HSE06 predicts that intermetallic Zr2Ta2AgAu [P4mm, no. 99] has an electronic density of states near the Fermi level (within about 0.4 eV) of 0.684 states/eV per atom and an enthalpy of mixing ΔH_mix from the P4/nmm end members ZrTaAg and ZrTaAu of -1.858 meV atom⁻¹. HSE06 predicts that BaMnSnSb (barium manganese tin antimonide) [Cmcm, no. 63] has an electronic density of states near the Fermi level (within about 0.4 eV) of 0.292 states/eV per atom, a spin polarisation of the electronic states near the Fermi level of -6.53 % and a max. atomic spin moment m_s of 4.531 Bohr magnetons. HSE06 gives intermetallic HfZr5Rh4Cu2 [I4mm, no. 107] an electronic density of states near the Fermi level (within about 0.4 eV) of 0.602 states/eV per atom. HSE06 predicts that intermetallic Pt4Pd4ZnAg [C2/m, no. 12] has an electronic density of states near the Fermi level (within about 0.4 eV) of 0.796 states/eV per atom. r²SCAN predicts that SrCdCu4O6 (strontium cadmium copper oxide) [Pmm2, no. 25] ((001)-plane biaxial strain: +2.4%) has an electronic density of states near the Fermi level (within about 0.4 eV) of 0.302 states/eV per atom, a strain energy E_s of 10.97 meV atom⁻¹ and a mean in-plane stress (negative in compression) of 5.942 GPa. r²SCAN predicts that In6Sb3Te2Se [C2/m] has an electronic density of states near the Fermi level (within about 0.4 eV) of 0.331 states/eV per atom. GGA-PBEsol predicts that Al3CuCo2Ca3Sr3 [Cm, no. 8] has an electronic density of states near the Fermi level (within about 0.4 eV) of 0.874 states/eV per atom, a Voigt–Reuss–Hill shear modulus of 9.66 GPa, a polycrystalline Young's modulus (Hill) of 25.87 GPa, a maximum zone-centre phonon frequency ω_max of the modelled cell of 325.2 cm⁻¹, an enthalpy of mixing ΔH_mix from the R3m end members SrCaCuAl and SrCaCoAl of -1.326 meV atom⁻¹ and a Poisson's ratio (Voigt–Reuss–Hill average) of 0.339. rev-vdW-DF2 predicts that ordered Ge0.8Sn0.1Si0.1 [Cm, no. 8] has an electronic density of states near the Fermi level (within about 0.4 eV) of 0.053 states/eV per atom.